Calculations on the (10-10) surface plane of Sc3AgIn2 [P-3m1] (4.3 Å thick) with r²SCAN yield an E_surf of 1.26 J m-2.